[MACE-MPA-0 (machine-learned potential)] Ag1 As2 Li1 Sr2 (space group P6̄m2, #187): lowest zone-centre optic mode frequency (negative when imaginary) = 52.57 cm-1
[HSE06] Sc2 Se2 Te1 (space group Immm, #71): computed bandgap energy = 1.43 eV
[HSE12s] In1 O1 Y3 (space group Pm3̄m, #221), on the lattice of Y3AlO: D(E) averaged from about 0.2 eV below to about 0.2 eV above EF = 0.437 states/eV per atom
[r2SCAN+D3(BJ)-ATM] Cl3 I1 Mg1 Rb2 (space group Immm, #71): effective mass of electrons = 0.40 m0
[PBEsol] Si3 Y2 (space group Fdd2, #43): mean atomic volume = 18.8 Å³/atom
[PBEsol] C6 Si5 Sn1 (space group P3m1, #156): stiffness matrix element C13 = 60.29 GPa, stiffness matrix element C33 = 502.4 GPa, stiffness matrix element C44 = 127.9 GPa, Hill-averaged Poisson ratio = 0.192, HV (empirical estimate) = 23.61 GPa, speed of sound (longitudinal, polycrystalline) = 10.02 km s⁻¹
[HSE06] Al1 Co1 Ir1 Zr1 (space group F4̄3m, #216), +2.4% biaxial strain in the (001) plane (remark: without LO-TO splitting): maximum zone-center phonon frequency (no LO-TO splitting) = 294 cm-1
[r²SCAN] Ge1 In1 Sn4 Te6 (space group C2/m, #12): D(E) averaged from about 0.4 eV below to about 0.4 eV above EF = 0.234 states/eV per atom, maximum zone-centre vibrational frequency of the computational cell = 136.2 cm-1
[r²SCAN] Rb2Ca2SbBi (space group P4mm), on the lattice of K2Ca2SbBi: lowest zone-centre optic mode frequency (negative when imaginary) = 49.88 cm-1, average high-frequency dielectric constant = 5.737, orientationally averaged refractive index in the long-wavelength limit = 2.395
[r²SCAN] Ga1 In1 Zn1 (space group P4/nmm, #129): ΔHf = 0.07 eV atom⁻¹
[PBEsol] Ca2 Cu2 Ge1 Si1 (space group P6̄m2, #187): ΔHf = -0.42 eV atom⁻¹
[optPBE-vdW] tungsten oxytrichloride (space group Cmcm, #63): ΔHf = -1.32 eV atom⁻¹ [experimental value: WOCl3 (phase not stated): formation enthalpy = -694.1 kJ/mol (single crystal)]